Calculated properties

At the PBEsol+D3 level, a (0 1 0)-oriented orthorhombic Cd2HgSeTe2 surface [Cmc2_1, orthorhombic] (11.7 Å thick film) (remark: doubtful: it includes the strain energy of another functional's geometry) shows a surface energy per unit area of 0.36 J/m2.

According to DFT-PBEsol, a (1 1 0)-oriented cubic CsK2Sb surface [Fm-3m, cubic] (9.1 Å thick film) has a surface energy per unit area of 0.30 J/m2.

According to HSEsol, a (0 1 0)-oriented orthorhombic Ag2ClBr surface [Fmm2, orthorhombic] (11.8 Å thick film) (remark: doubtful: it includes the strain energy of another functional's geometry) has a surface energy per unit area of 0.09 J/m2.

According to DFT-PBEsol, the (110) surface of AgAsO3 [C2/m] (12.2 Å film) has a surface energy per unit area of 0.69 J/m2.